Calculated properties

According to TASK, Ti2CoSi in F-43m has a maximum local spin moment of 1.682 Bohr magnetons.

At the BLYP+U level, V$_2$K$_2$Br$_5$Cl in Amm2 (same cell size and shape as Rb$_2$V$_2$Br$_5$Cl) shows a maximum local spin moment of 2.710 Bohr magnetons.

According to HSE, NiCoF$_2$Br$_2$ in Pm has a maximum local spin moment of 2.669 Bohr magnetons.

According to WC, Cs2CoClF5 in I4mm has a maximum local spin moment of 0.829 Bohr magnetons.

According to MS0, BiMnLaO$_6$ in P312 (remark: not the ground state) has a maximum local spin moment of 2.699 Bohr magnetons.

According to GGA-PBEsol, WMoSc$_2$Mg$_2$O$_8$ in C2/m (+0.75% uniaxial strain parallel to [010]) (remark: not the ground state) has a maximum local spin moment of 0.945 Bohr magnetons, a strain energy of 0.417 meV per atom and an applied uniaxial stress (σ > 0 for tension) of 1.571 GPa.

At the GGA-PBEsol level, TbFCl$_2$ in C2/c shows a maximum local spin moment of 5.798 Bohr magnetons.

At the r2SCAN+SOC level, V$_2$Hf$_2$CN$_3$ in P4/mmm (remark: doubtful) shows a maximum local spin moment of 1.473 Bohr magnetons.

According to PBEsol+SOC, Cr$_2$SrF$_6$ in P-31m has a maximum local spin moment of 3.674 Bohr magnetons and a magnitude of the largest atomic orbital magnetic moment of 0.038 Bohr magnetons.

According to LDA+U, MnCaF$_6$ in R-3m has a maximum local spin moment of 2.868 Bohr magnetons.

According to GGA-PBEsol, NiPdF$_6$ in R-3 ([0001]–[11-20] shear strain: +2.25%) has a maximum local spin moment of 1.546 Bohr magnetons, a strain energy of 1.087 meV per atom and a shear stress component of 1.323 GPa.

At the PBEsol+SOC level, MnRb$_2$CsO$_4$ in I-4 shows a maximum local spin moment of 1.569 Bohr magnetons and a magnitude of the largest atomic orbital magnetic moment of 0.034 Bohr magnetons.